The (0001) facet of Zr2Au2N (R-3m, #166) was studied in r2SCAN, where its γ_surf equals 1.0 J m-2.
Within r2SCAN, Y2Cu15 (R-3m, #166) is found to have a heat of formation of -0.1 eV per atom.
Within HSE06, KIr(SO4)2 (C2/m) is found to have a computed energy gap of 3.8 eV.
TaSb3O8 (Pc, #7) was studied in HSE06, where its computed smallest direct gap equals 3.85 eV.
The (010) facet of NaSiNS (Pca2_1, #29) was studied in r2SCAN, where its IP equals 4.4 eV.
Be4ZrN4 (C2/c, #15) was studied in r2SCAN, where its modulus of elasticity in shear equals 128 GPa and its Young's modulus E equals 320 GPa.
Within TASK, CdSnF6 (P4_2/n, #86) is found to have a computed Eg,dir^TASK − Eg,fund^TASK of 0.00 eV.
Within r2SCAN, the (20-1) facet of Ta3VO (Cm, #8) is found to have a γ_surf of 2.3 J m-2.